aqueous [Rh(NH3)4(H2O)2]³⁺ (octahedral, singlet) was studied in ωB97M-V/SMD//B3LYP-D4 with no outer waters, where its minimum WBI(Rh–N_ammine) equals 0.41, its maximum Wiberg bond index of the Rh-NH3 bonds equals 0.51 and its Rh–OH₂ bond order (Wiberg) equals 0.27.